Computed values

## aqueous [Ni(OH)(H2O)5]⁺, octahedral, triplet
ωB97M-V/SMD//B3LYP-D4 with no outer waters results
Wiberg bond index (WBI) between Ni and the hydroxo ligand: 0.29
smallest Wiberg bond order among the Ni–OH2 bonds: 0.14
maximum Ni–OH₂ Wiberg bond index: 0.15

## aqueous-phase [Ni(OH)(H₂O)₅]2+, oct., spin mult. 4
ωB97M-V/SMD//B3LYP-D4 with no outer waters results
remark: a ligand is largely a radical, so the oxidation state is only formal
Wiberg bond index (WBI) between Ni and the hydroxo ligand: 0.40
smallest Wiberg bond order among the Ni–OH2 bonds: 0.17
maximum Ni–OH₂ Wiberg bond index: 0.18